First-principles data

- Pt₃Ga₂S₂ (space group R3̄m, no. 166): DFT-r2SCAN reflectance at 450 nm 36 %, reflectance at 550 nm 47 %, reflectance at 633 nm 51 %, reflectance at 650 nm 52 %
- Hf₄N₅ (space group I4/m, no. 87): DFT-r2SCAN ΔEf -1.9 eV/atom